{"formula": "a-Pb0.5Bi0.4Ba0.1O1.2", "xc": "r2SCAN with HSE06's shift", "remark": "a learned potential made the glass", "computed Tauc gap [eV]": 2.72, "refractive index at 633 nm": 2.329}
{"formula": "a-La0.5Ti0.38Zr0.12O1.75", "xc": "r2SCAN with HSE06's shift", "remark": "a learned potential made the glass", "computed Tauc gap [eV]": 4.52, "refractive index at 633 nm": 2.149}
{"formula": "a-Si0.52K0.3Na0.18O1.28", "xc": "r2SCAN+rVV10", "remark": "a learned potential made the glass", "density [g/cm³]": 2.347, "Young's modulus [GPa]": 39.1, "mean coordination of the cations": 4.91, "mean bond length [Å]": 2.243, "formation energy [eV/atom]": -2.71}
{"formula": "a-S0.413As0.24Se0.232Si0.115", "xc": "r2SCAN+D3", "remark": "a learned potential made the glass", "computed gap without tail states [eV]": 2.11}
{"formula": "amorphous silicon boron aluminum oxynitride (B/(Si+B+Al) = 0.23, Al/(Si+B+Al) = 0.14, N/(N+O) = 0.57)", "xc": "DFT-r2SCAN", "remark": "a learned potential made the glass", "static dielectric constant": 6.27}
{"formula": "a-Al0.63B0.31Si0.06O1.53", "xc": "r2SCAN with HSE06's shift", "remark": "a learned potential made the glass", "computed Tauc gap [eV]": 6.28, "refractive index at 633 nm": 1.592}
{"formula": "amorphous silicon magnesium boron oxynitride (Mg/(Si+Mg+B) = 0.29, B/(Si+Mg+B) = 0.09, N/(N+O) = 0.38)", "xc": "r2SCAN with HSE06's shift", "remark": "a learned potential made the glass", "computed Tauc gap [eV]": 5.21, "refractive index at 633 nm": 1.744}
{"formula": "a-S0.52Ag0.24Ge0.24", "xc": "r2SCAN with HSE06's shift", "remark": "a learned potential made the glass; this method failed a lab check: Tauc gap, between like materials", "computed Tauc gap [eV]": 1.88}
{"formula": "amorphous silicon oxynitride (N/(N+O) = 0.88)", "xc": "r2SCAN with HSE06's shift", "remark": "a learned potential made the glass", "computed Tauc gap [eV]": 4.72, "refractive index at 633 nm": 1.969}
{"formula": "a-Si0.39Al0.26B0.18Ge0.17O1.78", "xc": "r2SCAN+rVV10", "remark": "a learned potential made the glass", "density [g/cm³]": 2.524, "Young's modulus [GPa]": 61.3, "mean coordination of the cations": 3.90, "mean bond length [Å]": 1.651, "formation energy [eV/atom]": -2.70}
{"formula": "amorphous silicon zirconium oxynitride (Zr/(Si+Zr) = 0.25, N/(N+O) = 0.4)", "xc": "DFT-r2SCAN", "remark": "a learned potential made the glass", "static dielectric constant": 9.86}
{"formula": "a-Te0.4S0.37Ge0.18As0.05", "xc": "r2SCAN with HSE06's shift", "remark": "a learned potential made the glass", "refractive index at 1550 nm": 2.999}